| Compound | Symmetry | System | Theory | Remark | Result |
|---|---|---|---|---|---|
| α-cristobalite SiO2(101) with 4.9 single silanols per nm² | - | band of the bend of OH bonded to Si (mixed with the Si-O stretch of OH bonded to Si; motion of the slab's own bonds; the 3rd highest in wavenumber of 3 such; 2 modes per cell) at the reacting site before the step Hf-O-H* + TiCl4 → Hf-O-TiCl3* + HCl (earlier: HfCl4 binds at O-H and loses Cl as HCl, then H2O replaces the grafted group's Cl with OH, releasing HCl (three times)), 1.6 nm² cell | r2SCAN+rVV10 | such values missed their lab check in r2SCAN+rVV10 | intensity-weighted band centre (harmonic) 891 1/cm |
| Si2 Ti1 | Fddd, no. 70 | free-standing (010) nanofilm (thickness 0.62 nm), a < b < c, 9 atomic layers thick, both surfaces Si-terminated and cut 0.72 Å above the next Ti layer, ordered O adlayer of 4.9 atoms/nm² on the top surface | PBEsol on rescaled r2SCAN geometries | - | density of states at the Fermi energy per conductor atom 0.386 states/(eV atom) |